{"compound": "BiZnRb", "space_group": "P4/nmm", "system": "fixed KZnBi cell", "method": "DFT-LDA", "density of states within about 0.2 eV of the Fermi energy [states/eV per atom]": 0.097}
{"compound": "AlRuMg", "space_group": "Amm2", "system": "fixed MgRuGa cell", "method": "DFT (PBEsol)", "density of states within about 0.2 eV of the Fermi energy [states/eV per atom]": 0.374}
{"compound": "CuMnGaS3", "space_group": "P1", "system": "spins up-down-up-down", "method": "PBEsol+U", "net magnetic moment μ [Bohr magnetons per atom]": 0.00}
{"compound": "Ti₄ZrSe₁₀", "space_group": "P-3m1", "system": "2 GPa", "method": "DFT-LDA", "density of states within about 0.4 eV of the Fermi energy [states/eV per atom]": 0.381}